First-principles data

Task: estimate the DFT (LDA) result for breithauptite (NiSb) [P6_3/mmc, No. 194] (-3% strain applied along the [0001] axis).
Answer: calculated band gap 0.00 eV

Task: estimate the PBE+D3(BJ) result for 2H-SnS2 (-1% (0001) biaxial strain).
Answer: calculated band gap 1.27 eV
Experimentally, unstrained SnS2 (P-3m1) has a band gap of 2.2 eV (298 K, direct).

Task: estimate the DFT-PBE result for CoAgAl2 [Fm-3m].
Answer: calculated band gap 0.00 eV

Q: What does DFT-PBE give for Ag2CuAl [I-4m2, No. 119]?
A: The calculated band gap is 0.00 eV.

Task: estimate the DFT-PBE result for Ba2LaIrO6 [R-3, No. 148] (in the Ba2LaTaO6 lattice).
Answer: calculated band gap 0.00 eV

Task: estimate the DFT-r2SCAN result for NbTa2C3 [P-3m1, No. 164].
Answer: calculated band gap 0.00 eV

Q: What does PBE+rVV10L give for Ti2PtAl [P3m1, No. 156]?
A: The calculated band gap is 0.00 eV.

Q: What does DFT-HSE06 give for Hg4Se3S [P-43m, No. 215]?
A: The calculated band gap is 0.00 eV.